{"formula": "RhSiTe3", "sg": "R-3, #148", "case": "temp. 300 K", "xc": "r2SCAN+rVV10", "median free path (heat carriers) [nm]": 150, "median speed (heat carriers) [km/s]": 2.4, "median lifetime (heat carriers) [ps]": 56}
{"formula": "CaYbH2Cl2", "sg": "P4mm, #99", "case": "temp. 600 K", "xc": "r²SCAN", "median free path (heat carriers) [nm]": 5.6, "median speed (heat carriers) [km/s]": 2.1, "median lifetime (heat carriers) [ps]": 2.7}
{"formula": "NiP2O6", "sg": "C2/c", "case": "at 600 K", "xc": "r2SCAN+U", "median free path (heat carriers) [nm]": 5.2, "median speed (heat carriers) [km/s]": 3.6, "median lifetime (heat carriers) [ps]": 1.9}
{"formula": "Ba3Mg2Cu2Sb4", "sg": "P-3m1, #164", "case": "temp. 300 K", "xc": "r2SCAN+rVV10", "median free path (heat carriers) [nm]": 22, "median speed (heat carriers) [km/s]": 1.9, "median lifetime (heat carriers) [ps]": 12}
{"formula": "VBr2", "sg": "P-3m1, #164", "case": "temp. 600 K", "xc": "r2SCAN+U+rVV10", "median free path (heat carriers) [nm]": 17, "median speed (heat carriers) [km/s]": 2.1, "median lifetime (heat carriers) [ps]": 6.7}
{"formula": "half-Heusler ThRhSb", "case": "temp. 600 K", "xc": "r2SCAN+rVV10", "median free path (heat carriers) [nm]": 8.8, "median speed (heat carriers) [km/s]": 2.1, "median lifetime (heat carriers) [ps]": 3.8}
{"formula": "BiCr3(BO3)4", "sg": "R32, #155", "case": "temp. 600 K", "xc": "r2SCAN+U", "median free path (heat carriers) [nm]": 9.4, "median speed (heat carriers) [km/s]": 2.7, "median lifetime (heat carriers) [ps]": 3.7}
{"formula": "AgCr2Se4", "sg": "Fd-3m, #227", "case": "temp. 600 K", "xc": "r²SCAN", "median free path (heat carriers) [nm]": 42, "median speed (heat carriers) [km/s]": 1.7, "median lifetime (heat carriers) [ps]": 13}
{"formula": "AlVMoO6", "sg": "P4_2nm, #102", "case": "temp. 600 K", "xc": "r2SCAN+U", "median free path (heat carriers) [nm]": 11, "median speed (heat carriers) [km/s]": 4.3, "median lifetime (heat carriers) [ps]": 1.8}
{"formula": "α-Ba2P2O7", "case": "temp. 600 K", "xc": "r²SCAN", "median free path (heat carriers) [nm]": 7.7, "median speed (heat carriers) [km/s]": 2.3, "median lifetime (heat carriers) [ps]": 2.9}
{"formula": "ordered Ga0.125Al0.875N", "sg": "Cm, #8", "case": "temp. 600 K", "xc": "r²SCAN", "median free path (heat carriers) [nm]": 200, "median speed (heat carriers) [km/s]": 5.6, "median lifetime (heat carriers) [ps]": 34}
{"formula": "Zn3ScGaO6", "sg": "R3m", "case": "at 300 K", "xc": "r²SCAN", "median free path (heat carriers) [nm]": 81, "median speed (heat carriers) [km/s]": 2.9, "median lifetime (heat carriers) [ps]": 28}
{"formula": "TiP2O6F2", "sg": "P-3, #147", "case": "temp. 300 K", "xc": "r2SCAN+rVV10", "median free path (heat carriers) [nm]": 18, "median speed (heat carriers) [km/s]": 3.4, "median lifetime (heat carriers) [ps]": 4.8}
{"formula": "ordered Mg0.5Cd0.5SnAs2", "sg": "I-4, #82", "case": "temp. 300 K", "xc": "r2SCAN+rVV10", "median free path (heat carriers) [nm]": 230, "median speed (heat carriers) [km/s]": 2.0, "median lifetime (heat carriers) [ps]": 89}
{"formula": "SrCo2V2O8", "sg": "I4_1cd, #110", "case": "temp. 300 K", "xc": "r2SCAN+U", "median free path (heat carriers) [nm]": 13, "median speed (heat carriers) [km/s]": 2.7, "median lifetime (heat carriers) [ps]": 5.3}
{"formula": "SrSb2O6", "sg": "P6_3/mcm, #193", "case": "temp. 300 K", "xc": "r²SCAN", "median free path (heat carriers) [nm]": 48, "median speed (heat carriers) [km/s]": 2.9, "median lifetime (heat carriers) [ps]": 17}
{"formula": "Sr2ZnSbN", "sg": "P2_1/m, #11", "case": "temp. 600 K", "xc": "r2SCAN+rVV10", "median free path (heat carriers) [nm]": 12, "median speed (heat carriers) [km/s]": 2.2, "median lifetime (heat carriers) [ps]": 5.3}
{"formula": "K8TiAs4", "sg": "Fd-3m, #227", "case": "temp. 300 K", "xc": "r2SCAN+rVV10", "median free path (heat carriers) [nm]": 18, "median speed (heat carriers) [km/s]": 1.9, "median lifetime (heat carriers) [ps]": 8.1}
{"formula": "AgCuF6", "sg": "P312, #149", "case": "temp. 300 K", "xc": "r²SCAN", "median free path (heat carriers) [nm]": 37, "median speed (heat carriers) [km/s]": 2.7, "median lifetime (heat carriers) [ps]": 12}
{"formula": "Ga2AlAsTe3", "sg": "Cm, #8", "case": "temp. 600 K", "xc": "r2SCAN+rVV10", "median free path (heat carriers) [nm]": 18, "median speed (heat carriers) [km/s]": 1.7, "median lifetime (heat carriers) [ps]": 11}
{"formula": "Li2ThP2", "sg": "P-3m1, #164", "case": "temp. 600 K", "xc": "r²SCAN", "median free path (heat carriers) [nm]": 26, "median speed (heat carriers) [km/s]": 2.6, "median lifetime (heat carriers) [ps]": 8.7}
{"formula": "Sr4MnTiO8", "sg": "Cmmm, #65", "case": "temp. 600 K", "xc": "r2SCAN+U", "median free path (heat carriers) [nm]": 18, "median speed (heat carriers) [km/s]": 3.7, "median lifetime (heat carriers) [ps]": 5.0}
{"formula": "cubic SrCl2", "case": "temp. 300 K", "xc": "r2SCAN+rVV10", "median free path (heat carriers) [nm]": 8.5, "median speed (heat carriers) [km/s]": 2.6, "median lifetime (heat carriers) [ps]": 3.1}
{"formula": "Gd2CuO4", "sg": "Cmce, #64", "case": "temp. 600 K", "xc": "r²SCAN", "median free path (heat carriers) [nm]": 5.9, "median speed (heat carriers) [km/s]": 2.8, "median lifetime (heat carriers) [ps]": 2.2}